LDA predicts that a neutral copper vacancy (site 3 of 3) in monoclinic Cu9ScMg2 (space group C2/m) (36-atom cell) has an electronic density of states near the Fermi level (within about 0.4 eV) of 0.459 states/eV per atom. r2SCAN gives KNaMg2Bi2 (space group P4mm) a lattice parameter a of 4.810 angstrom and a lattice parameter c of 8.178 angstrom.